Simulation summary

Calculations on AlNpF$_{6}$ (space group Fm-3m, No. 225) with r²SCAN+U yield a hull distance of 113 meV atom⁻¹ and a ρ of 4.47 g/cc.
Calculations on Na$_{3}$IrO$_{4}$ (space group Cmmm, No. 65) with r2SCAN yield a hydrostatic pressure coefficient of the energy gap of -17.2 meV/GPa, a calculated dE_g/d ln V of 1.46 eV, a calculated rate of change of the minimum vertical gap with the natural logarithm of volume of 0.89 eV, a logarithmic derivative of the magnetic moment with respect to volume of 0.11 and a bulk modulus under hydrostatic loading of 84.5 GPa.
With r2SCAN, we obtain for ScPt$_{2}$Si (space group Cmcm, No. 63) a L* (CIELAB colour) of 76, a CIE 1976 a* coordinate of 0.00, a CIELAB b* (+ yellow, − blue) of -3 and a CIE 1976 a,b chroma of 3.
Calculations on Li$_{2}$GaGeS$_{4}$ (space group Pmn2$_{1}$, No. 31) with r2SCAN yield a minimum Ga–S interatomic distance of 2.28 Å, a minimum Ge–S interatomic distance of 2.30 Å and a minimum Li–S interatomic distance of 2.43 Å.
Calculations on CaPuO$_{2}$I (space group P2$_{1}$/m, No. 11) with HSE06 yield a calculated minimum vertical gap between the valence and conduction bands of 3.00 eV.
Calculations on CsRb$_{6}$Au$_{2}$O (space group P1, No. 1) with r2SCAN yield a cesium electric field gradient (V$_{zz}$) of -3.67 ×10²¹ V/m², a η of the EFG at Cs of 0.90, a Cs quadrupolar coupling magnitude of 0.304 MHz, a highest NQR transition frequency for Cs of 0.060 MHz, an oxygen electric field gradient (V$_{zz}$) of 0.74 ×10²¹ V/m² and a η of the EFG at O of 0.31.
Calculations on Pt$_{2}$FeAl (space group Pmmn, No. 59) with r2SCAN yield a ΔE$_{f}$ of -0.69 eV/atom.
Calculations on Y5PdIn4 (space group P4/mmm) with r2SCAN yield a bulk elastic modulus of 67 GPa.
Calculations on Fe$_{2}$Pd$_{6}$Ag (space group C2/m, No. 12) with r2SCAN yield a D(E$_{F}$) of 0.55 per eV per atom.
Calculations on C$_{16}$H$_{17}$ClN$_{2}$O$_{3}$ (space group P-1, No. 2) with r²SCAN+rVV10 yield a minimum C–Cl interatomic distance of 1.73 Å.
Calculations on K$_{2}$Mg[B$_{6}$O$_{7}$(OH)$_{6}$]$_{2}$·4H$_{2}$O (space group P-1, No. 2) with r2SCAN yield a G of 16.1 GPa, a Young's modulus E of 39.8 GPa, a Poisson coefficient of 0.24, a ρ of 2.05 g/cc, a bulk modulus under hydrostatic loading of 22.4 GPa and an A$_{U}$ of 0.85.
With r²SCAN+U, we obtain for Na2Co(SO4)2·4H2O (space group P21/c) a number of 2p electrons per oxygen atom in filled states of 5.0 and an oxygen 2p band centre (filled states only, valence band top at zero) of -3.61 eV.
With r2SCAN, we obtain for PdPt$_{3}$Ge$_{4}$ (space group Pm, No. 6) a N_4d(E$_{F}$) of Pd in states/(eV·Pd atom) of 0.19, a N_5d(E$_{F}$) of Pt in states/(eV·Pt atom) of 0.20, a N_4s(E$_{F}$) of Ge in states/(eV·Ge atom) of 0.080 and a N_4p(E$_{F}$) of Ge in states/(eV·Ge atom) of 0.18.
Calculations on YRhIn4Ga (space group P4/mmm) with r2SCAN yield a ħω_p of 5.04 eV, a √⟨v_F²⟩ of 8.00 ×10⁵ m/s, a figure of merit ρ$_{0λ}$ of 16.8 ×10⁻¹⁶ Ω m², an ω$_{p}$,min of 4.15 eV, a ħω_p (max) of 5.44 eV and a ρλ product along the best axis of 14.7 ×10⁻¹⁶ Ω m².
Calculations on Ta$_{4}$C$_{3}$ (space group C2/m, No. 12) with r2SCAN yield an avg. Bader vol. (Ta) of 13.3 Å³ and an avg. Bader vol. (C) of 11.0 Å³.
Calculations on WPd3Pt4 (space group I4/mmm) with r2SCAN yield a D(E$_{F}$) of 0.62 per eV per atom.
With r²SCAN+rVV10, we obtain for Sr6As3P (space group P21/c) an elastic modulus c$_{44}$ of 15.5 GPa, an elastic modulus c$_{55}$ of 4.1 GPa, an elastic modulus c$_{66}$ of 20.2 GPa, an elastic modulus c$_{15}$ of 0.0 GPa, an elastic modulus c$_{25}$ of -1.8 GPa and an elastic modulus c$_{35}$ of 0.8 GPa.
Calculations on Ba$_{3}$In$_{2}$TeO$_{9}$ (space group P-3m1, No. 164) with r2SCAN yield a ΔE(VB1–VB2) of 0.00 eV.
Calculations on ScZr$_{2}$Al$_{6}$ (space group P6/mmm, No. 191) with r2SCAN yield a volume per atom of 18.0 Å³/atom.
With r2SCAN, we obtain for Y2Ni3RhGe4 (space group P-4m2) a number of 4d electrons per yttrium atom in filled states of 2.1, an occupied Y 4d band center relative to the Fermi level of -2.87 eV, a number of 3d electrons per nickel atom in filled states of 8.9, an occupied Ni 3d band center relative to the Fermi level of -2.32 eV, a number of 4d electrons per rhodium atom in filled states of 8.4 and an occupied Rh 4d band center relative to the Fermi level of -3.03 eV.
With r2SCAN, we obtain for Tl$_{4}$NpO$_{5}$ (space group I4/m, No. 87) a ΔE$_{f}$ of -1.72 eV/atom.
With r²SCAN+rVV10, we obtain for MgCdInCl$_{5}$ (space group C2/c, No. 15) a number of 4d electrons per cadmium atom in filled states of 10, a cadmium 4d band centre (filled states only, valence band top at zero) of -7.99 eV, a number of 5s electrons per indium atom in filled states of 2.0, an indium 5s band centre (filled states only, valence band top at zero) of -1.85 eV, a number of 5p electrons per indium atom in filled states of 0.8 and a number of 3p electrons per chlorine atom in filled states of 5.7.
Calculations on C26H26Br2O2P2 (space group P-1) with r²SCAN+rVV10 yield a Bader partial charge averaged over C sites of -0.19 e, a Bader partial charge averaged over H sites of 0.12 e, a Bader partial charge averaged over P sites of 3.13 e, a Bader partial charge averaged over O sites of -1.45 e and a Bader partial charge averaged over Br sites of -0.72 e.
Calculations on LaY$_{5}$Ag$_{4}$ (space group P4/mmm, No. 123) with r2SCAN yield a D(E$_{F}$) of 0.80 per eV per atom.